Computed values

rev-vdW-DF2 predicts that Ir_6/β-Si$_3$N$_4$(10$\bar{1}$0) with surface NH$_2$ and NH densities of 4.5 and 4.5 nm⁻², respectively (minimum-energy configuration found, non-reacted with the surface) (remark: the same calculation in r2SCAN+rVV10 missed its lab check; may include a change of the surface itself; an atom lies within the surface; rests on an intact structure that is metastable against reacting with the surface) has an energy cost of dividing into two surface-bound clusters with 4 and 2 atoms of 3.76 eV.

HSE06+D3(BJ)//r2SCAN+rVV10 predicts that Mg6 supported on H-capped Si(111), with a single H atom per top-layer Si atom (minimum-energy configuration found, non-reacted with the surface) (remark: the same calculation in r2SCAN+rVV10 missed its lab check; a larger cell may hold a lower, longer shape; rests on an intact structure that is metastable against reacting with the surface) has an energy cost of dividing into two surface-bound clusters with 4 and 2 atoms of 0.81 eV.

GGA-PBEsol gives Cu_6 on the α-cristobalite SiO$_2$(101) surface, surface Cl concentration 4.9 nm⁻² (minimum-energy configuration found, non-reacted with the surface) (remark: the same calculation in r2SCAN+rVV10 missed its lab check; rests on an intact structure that is metastable against reacting with the surface) an energy cost of dividing into two surface-bound clusters with 4 and 2 atoms of 2.25 eV.